First-principles data

- holmium nitride HoN [Fm-3m]: DFT (PBEsol) formation energy -1.89 eV/atom [experiment: formation enthalpy = -356 kJ/mol (rock salt)]